DFT results

compound & space group & method & net magnetic moment μ [μ_B/atom] \\
\hline
antimony phosphate & P2$_{1}$/m, #11 & r²SCAN+rVV10 & 0.00 \\